compound & space group & system & theory & remark & result \\
\hline
Nb2WSi2 & P4/mbm & (100) surface, 9.8 Å film & hybrid DFT (HSE06) & - & work function 4.45 eV \\
monoclinic CuSn₂Sb₃ & Cc & - & GAM & - & density of states N(E) averaged over approximately EF ± 0.4 eV 0.139 states/eV per atom \\
monoclinic Hf₂Mo₃Si₄ (100) & P2₁/c & 12.5 Å thin film & DFT (r2SCAN) & - & work function 4.60 eV \\
Rb3Cd2Cl7 & I4/mmm & - & DFT-PBEsol & without LO-TO splitting & highest phonon wavenumber at q = 0 (without LO–TO splitting) 244 cm-1 \\
TiSn₄S₅Se₅ & - & neutral antisite sulfur on the selenium sublattice (S_Se) (site 5 of 5) in a sheet, supercell of 30 atoms & r2SCAN+D3(BJ)-ATM & - & E_vac − E_CBM 5.68 eV \\
Ru2Co3Ni5 & P3m1 & - & PET-OMat-S (machine-learned potential) & - & incompressibility 213 GPa \\
double perovskite Ba₂CoReO₆ & - & neutral cobalt-site vacancy (V_Co), supercell of 40 atoms & DFT (r2SCAN) & not the ground state & total magnetization of the cell 7 μB; maximum local spin moment 2.497 μB \\
hexagonal Mg₁₄SiSb & P-6m2 & neutral nitrogen interstitial defect (Nᵢ), supercell of 32 atoms & DFT-PBEsol & - & density of states N(E) averaged over approximately EF ± 0.4 eV 0.370 states/eV per atom \\
HfTiV2Ge2 & I4mm & Ta substituting for V, 1 in 10 & r2SCAN+SOC & doubtful: it includes the strain energy of another functional's geometry & substitution energy 0.18 eV \\
trigonal MgPbSnSe₃ (11-20) & P3m1 & 8.3 Å thin film & DFT-PBEsol & - & surface energy γ 0.35 J m-2 \\
tetragonal In₄GaAs₅ (100) & I-4 & 19.0 Å thin film & DFT (r2SCAN) & - & valence band maximum below the vacuum level 4.78 eV \\
tetragonal Ba₄Nb₃O₁₀ & I4/mmm & neutral oxygen-site vacancy (V_O) (site 2 of 4), supercell size: 34 atoms, reference: pure elements & hybrid DFT (HSE06) & doubtful: it includes the strain energy of another functional's geometry & E_f 6.61 eV \\
tetragonal Zr₅Co₂Ga & I4/mcm & tin dopant on a gallium site (Sn_Ga), 1/4 substitution & DFT (r2SCAN) & - & cell length a 7.204 Å; c 11.76 Å; average distance from the dopant site to its 10 nearest neighbors 3.059 Å; change in average atomic volume 1.485 % \\
tetragonal RhAuIn₄ & P4/mmm & - & BEEF-vdW & doubtful: it includes the strain energy of another functional's geometry & heat of formation -0.20 eV atom⁻¹ \\
tetragonal BaFe₂Se₄ (101) & I4/m & 8.6 Å thin film & DFT-PBEsol & not the ground state; doubtful & surface energy γ 0.71 J m-2 \\
monoclinic K₂PbSn₂Se₄ (010) & C2/m & 8.3 Å thin film & r2SCAN+rVV10 & - & calculated Eg (direct) 1.642 eV \\
beta-beryllium oxide & - & iron dopant on a beryllium site (Fe_Be), 1/16 substitution & DFT-PBEsol & - & strong-absorption onset (α = 10 μm⁻¹) 5.450 eV; reflectivity at 589 nm 8.439 %; real refractive index (589 nm) 1.819; k (589 nm) 0.000; real refractive index (193 nm) 1.958; k (193 nm) 0.202 \\
monoclinic FePd₃Au (001) & C2/c & 4.5 Å thin film & DFT-PBEsol & - & surface energy γ 1.57 J m-2 \\
C38-type manganese aluminum germanide & - & tin dopant on a germanium site (Sn_Ge), 1/8 substitution & PBEsol+DMFT & - & largest lasting magnetic moment of any d shell in the paramagnetic regime 2.198 μB; largest instantaneous d-shell magnetic moment 2.740 μB \\
monoclinic NbAsSe₅ & P2₁/m & 2D form, 2-layer & DFT (r2SCAN) & - & work function 4.79 eV \\
rhombohedral SrIr₂CuGa₄ (11-20) & R-3m & 8.5 Å thin film & PET-OMat-S (machine-learned potential) & - & surface energy γ 0.89 J m-2 \\
rhombohedral Nb₃V₃Pt₂ (10-10) & R32 & 10.1 Å thin film & vdW-DF & doubtful: it includes the strain energy of another functional's geometry & surface energy γ 2.45 J m-2 \\
tetragonal FeCo₃ & I4/mmm & neutral iron-site vacancy (V_Fe), supercell of 32 atoms & hybrid DFT (HSE06) & - & density of states N(E) averaged over approximately EF ± 0.4 eV 0.257 states/eV per atom; spin polarization P close to the Fermi level -20.21 %; total magnetization of the cell 66.48 μB; maximum local spin moment 3.264 μB \\
orthorhombic TaIr (001) & Pmma & 4.8 Å thin film & DFT (r2SCAN) & - & surface energy γ 2.22 J m-2 \\